Computed values

Compound; System; Method; Remark; E − 0.5 E(perovskite CaTiO3) − 0.5 E(perovskite CaSnO3) [meV per formula unit]
perovskite CaTiO3 with 4 Ti replaced by Sn in a supercell of 8 formula units; single quasirandom configuration, fully relaxed at zero pressure; LDA; not checked against measurements; 52.5